{"compound": "HfTaV2Ge2", "space_group": "P4mm, No. 99", "method": "HSE", "DOS within ~0.4 eV of E_F [states/eV per atom]": 0.325}